DFT results

monoclinic SrNdMnRuO₆ in P2₁ by r2SCAN+U → formation enthalpy -2.48 eV/atom
triclinic Pd₂Ir₂S₅ in P1̄ by r2SCAN+rVV10 → formation enthalpy -0.39 eV/atom